First-principles data

When interstitial Ga in wurtzite GaN in P63mc (net spin 1 μB at charge +2 and 0 μB at charge +1) is calculated with HSE06 + one-dimensional multiphonon theory (remark: one vibration describes it poorly; near or past the s-wave limit, so it only shows fast capture; such values missed their lab check badly, and real capture can be far faster), the electron-capture cross section of the +2 charge state at room temperature, direct multiphonon process is 1.4e-12 cm², the electron-capture cross section of the +2 charge state at 150 K, direct multiphonon process is 2.7e-12 cm², the electron-capture cross section of the +2 charge state at 450 K, direct multiphonon process is 9.9e-13 cm², the direct multiphonon electron capture coefficient at room temperature for the defect in charge state +2 is 3.6e-05 cm³/s and the activation energy of the electron capture cross-section near 300 K, charge state +2 is -0.02 eV.
We ran r2SCAN + one-dimensional multiphonon theory with HSE06 coupling on interstitial C in β-Si3N4 in P63/m (net spin 1 μB at charge -1 and 0 μB at charge -2, in a metastable form at charge -2) (remark: one vibration describes it poorly; from an extrapolated curve; other routes probably dominate; depends on where the coupling is taken; such values missed their lab check badly, and real capture can be far faster) and found that its direct multiphonon hole capture cross-section at room temperature, charge state -2 is 3.5e-18 cm².
When Au on Si's site next to Sb on Si's site in diamond cubic Si in Fd-3m (net spin 1 μB at charge +1 and 2 μB at charge 0) is calculated with r2SCAN + one-dimensional multiphonon theory with HSE06 coupling (remark: the spin is unsure; the carrier changes its orbital on the way; from an extrapolated curve; such values missed their lab check badly, and real capture can be far faster), the direct multiphonon hole capture cross-section at room temperature, charge state 0 is 1.3e-14 cm².
We ran HSE06 + one-dimensional multiphonon theory on As_O in baddeleyite-type hafnium(IV) oxide (O site with 3 Hf ligands, mean bond length 2.08 Å, net spin moment 0 μB when the charge is +5 and 1 μB when it is +4, metastable geometry at charge +4) (remark: it has rearranged away from the named sites; one charge is never the lowest (negative U); other routes probably dominate; depends on where the coupling is taken; such values missed their lab check badly, and real capture can be far faster) and found that its electron-capture cross section of the +5 charge state at room temperature, direct multiphonon process is 6.9e-23 cm², its electron-capture cross section of the +5 charge state at 150 K, direct multiphonon process is 4.2e-23 cm², its electron-capture cross section of the +5 charge state at 450 K, direct multiphonon process is 3e-22 cm², its direct multiphonon electron capture coefficient at room temperature for the defect in charge state +5 is 6.5e-16 cm³/s and its activation energy of the electron capture cross-section near 300 K, charge state +5 is 0.06 eV.
We ran HISS + one-dimensional multiphonon theory with HSE06 coupling on Ni_Si in 4H-carborundum in P63mc (hexagonal Si site, spin moment 3 μB in charge state -1 and 2 μB in charge state -2) (remark: from an extrapolated curve; such values missed their lab check badly, and real capture can be far faster) and found that its electron-capture cross section of the -1 charge state at room temperature, direct multiphonon process is 4.4e-21 cm².
When Ir on Ga's site in InGaZnO4 in P2/m (with its cations ordered, net spin 0 μB at charge +2 and 1 μB at charge +1) is calculated with DD-r2SCAN + one-dimensional multiphonon theory with HSE06 coupling (remark: a lower electronic state was found; other routes probably dominate; depends on where the coupling is taken; such values missed their lab check badly, and real capture can be far faster), the electron-capture cross section of the +2 charge state at room temperature, direct multiphonon process is 3.5e-18 cm².
We ran HISS + one-dimensional multiphonon theory with HSE06 coupling on C_O in monoclinic gallium sesquioxide (O site with 3 Ga ligands, mean bond length 1.91 Å, net spin moment 0 μB when the charge is +2 and 1 μB when it is +1, metastable geometry at charge +1) (remark: one charge is never the lowest (negative U); such values missed their lab check badly, and real capture can be far faster) and found that its electron-capture cross section of the +2 charge state at room temperature, direct multiphonon process is 1.4e-14 cm².